r2SCAN meta-GGA run on CrMoW (Amm2, no. 38) finished: d_NN(Mo–Cr) = 2.59 Å, d_NN(W–Cr) = 2.59 Å, d_NN(W–Mo) = 2.66 Å
r2SCAN meta-GGA run on ZnAu4Ba7 (Cm, no. 8) finished: d_NN(Ba–Au) = 3.24 Å, d_NN(Ba–Zn) = 3.36 Å
r2SCAN meta-GGA run on MoTa8 (I4/mmm, no. 139) finished: d_NN(Ta–Mo) = 2.80 Å, NN Ta–Ta separation = 2.83 Å
r2SCAN+U run on PdFeCsF6 (P312, no. 149) finished: d_NN(Fe–F) = 1.95 Å, d_NN(Pd–F) = 2.18 Å, d_NN(Cs–F) = 2.99 Å
r2SCAN+U+rVV10 run on CuTl2CsCl5 (I422, no. 97) finished: d_NN(Cu–Cl) = 2.25 Å, d_NN(Tl–Cl) = 3.13 Å, d_NN(Cs–Cl) = 3.46 Å
r2SCAN+rVV10 run on C12H26N8O10Pt (P-1, no. 2) finished: d_NN(Pt–O) = 2.02 Å
r2SCAN meta-GGA run on HgLi2O2 (I4/mmm, no. 139) finished: d_NN(Li–O) = 1.93 Å, d_NN(Hg–O) = 1.98 Å
r2SCAN+U run on Np2NiRb3O9 (P-3m1, no. 164) finished: d_NN(Np–O) = 1.98 Å, d_NN(Ni–O) = 2.16 Å, d_NN(Rb–O) = 2.92 Å
r2SCAN+rVV10 run on ScYBa2S5 (Cmc21, no. 36) finished: d_NN(Sc–S) = 2.41 Å, d_NN(Y–S) = 2.74 Å, d_NN(Ba–S) = 3.04 Å
r2SCAN+rVV10 run on VBaSe3 (P21/m, no. 11) finished: d_NN(V–Se) = 2.26 Å, d_NN(Ba–Se) = 3.30 Å
r2SCAN+rVV10 run on PdIn6Bi2 (P-62m) finished: d_NN(Pd–In) = 2.84 Å, d_NN(In–Bi) = 3.13 Å
r2SCAN meta-GGA run on RhLaKO3 (C2/m, no. 12) finished: d_NN(Rh–O) = 1.94 Å, d_NN(La–O) = 2.37 Å, d_NN(K–O) = 2.73 Å
r2SCAN+rVV10 run on C12H12Cl3FN4O3S (P1, no. 1) finished: d_NN(H–N) = 1.01 Å, d_NN(C–H) = 1.08 Å, d_NN(C–N) = 1.32 Å, NN C–C separation = 1.37 Å, d_NN(C–F) = 1.38 Å, d_NN(O–S) = 1.46 Å
r2SCAN+rVV10 run on Cr3RbTe5 (C2/m, no. 12) finished: d_NN(Cr–Te) = 2.69 Å, d_NN(Rb–Te) = 3.64 Å
r2SCAN meta-GGA run on NbAgF6 (P-31c, no. 163) finished: d_NN(Nb–F) = 1.91 Å, d_NN(Ag–F) = 2.44 Å
r2SCAN meta-GGA run on AgPt6Pd3 (P-3m1, no. 164) finished: NN Ag–Ag separation = 2.77 Å, NN Pd–Pd separation = 2.77 Å, NN Pt–Pt separation = 2.77 Å
r2SCAN meta-GGA run on Al2Pd9V (P4/mmm, no. 123) finished: d_NN(Pd–Al) = 2.70 Å, NN Pd–Pd separation = 2.72 Å, d_NN(V–Pd) = 2.72 Å
r2SCAN meta-GGA run on Pt3CoSb8 (R-3, no. 148) finished: d_NN(Co–Sb) = 2.57 Å, d_NN(Pt–Sb) = 2.67 Å
r2SCAN meta-GGA run on Al3Au2IrZr3 (P-62m, no. 189) finished: d_NN(Ir–Al) = 2.62 Å, d_NN(Au–Al) = 2.63 Å, d_NN(Zr–Ir) = 2.75 Å
r2SCAN meta-GGA run on CsBC3BrF9 (P213, no. 198) finished: d_NN(C–F) = 1.36 Å, d_NN(B–C) = 1.63 Å, d_NN(B–Br) = 2.05 Å, d_NN(Cs–F) = 3.21 Å
r2SCAN+rVV10 run on InMg2TlCl6 (C2/c, no. 15) finished: d_NN(Mg–Cl) = 2.30 Å, d_NN(In–Cl) = 2.98 Å, d_NN(Tl–Cl) = 3.12 Å
r2SCAN+rVV10 run on Tl5At3Br2 (C2/m, no. 12) finished: d_NN(Tl–Br) = 3.28 Å, d_NN(Tl–At) = 3.51 Å
r2SCAN meta-GGA run on CdCa4O5 (C2/m, no. 12) finished: d_NN(Ca–O) = 2.36 Å, d_NN(Cd–O) = 2.40 Å
r2SCAN+rVV10 run on wurtzite mercury sulfide finished: d_NN(Hg–S) = 2.55 Å